Computed values

DFT (r2SCAN) run on orthorhombic Mg2Rh2B (#65) finished: worst-axis resistivity scaling figure of merit ρ0 × λ = 33.1 ×10⁻¹⁶ Ω m²
DFT (r2SCAN) run on orthorhombic Mn3Ge (#59) finished: closest Mn–Ge contact distance = 2.63 Å, distance between nearest manganese atoms = 2.64 Å
DFT (r2SCAN) run on orthorhombic Ba3Zn3In8 (#71) finished: volume per atom = 27.6 Å³/atom
DFT (r2SCAN) run on monoclinic Ca8GaAl2 (#12) finished: closest Ca–Ga contact distance = 3.13 Å, closest Ca–Al contact distance = 3.14 Å